Br4CN2S3 (Pna2_1), under 2 GPa pressure; LDA; electron effective mass m* 3.59 m_e
BrO6SrTl (P312), lattice parameters set to SrTlO6I values; MS2; electron effective mass m* 0.42 m_e
NaLaTi2O6 (sodium lanthanum titanate) (P4/mmm), (100) plane strained biaxially by +2%; r2SCAN (remark: doubtful); electron effective mass m* 0.68 m_e
WO3 (tungsten trioxide) (P-42_1m), -2.4% uniaxial strain parallel to [001]; HSE06 (remark: doubtful); electron effective mass m* 0.42 m_e; vs experimental value: unstrained WO3 (P21/c): electron mass 0.9 m_e (298 K, approximate value)
CaO3Sb (C2/m), lattice parameters set to SrSbO3 values; PBEsol; electron effective mass m* 0.46 m_e
CdS (cadmium sulfide) (R3m), under 4.5 GPa pressure; r2SCAN; electron effective mass m* 0.16 m_e; vs experimental value: CdS (phase not stated) at ambient pressure: electron mass 0.21 m_e (averaged effective mass)
ordered Cd0.5Hg0.25Zn0.25S (P1); PBEsol; electron effective mass m* 0.10 m_e
Na3AlF6 (sodium hexafluoroaluminate) (I4/mmm), under 20 GPa pressure; r2SCAN; electron effective mass m* 0.60 m_e